MgY2Ge2 (P4/mbm), Si substituting for Ge, 25% Si; DFT-r2SCAN; electronic density of states near the Fermi level (within about 0.4 eV) 0.262 states/eV per atom